zircon-type HfSiO4, pair made of a F-on-O substitution and H at an interstitial site, charge +1, spin 1/2, about C1 symmetry, nucleus: H with 2 O at 1.82 to 2.06 Å, 1 Si at 1.98 Å and 1 F at 2.01 Å, part of the defect and with the most spin / HSE06 (remark: this charge is never the stable one) / principal ¹H hyperfine value (smallest in size) 1215 MHz / principal ¹H hyperfine value (middle in size) 1222 MHz / principal ¹H hyperfine value (largest in size) 1234 MHz